Compound, Method, Remark, Result
KSmS₂ (101̄4)/CuInSe₂ (110) heterostructure, r2SCAN+rVV10 with HSE06 band edges, 4f levels left out, valence band offset Ev(KSmS₂) − Ev(CuInSe₂) -1.22 eV; conduction band offset Ec(KSmS₂) − Ec(CuInSe₂) 1.13 eV
Ta (110) deposited on CrO₂ (100), r2SCAN+rVV10, -, ideal work of separation 4.60 J m-2; shortest film–substrate distance 2.04 Å; Φ(Ta) − Φ(CrO₂) -1.42 eV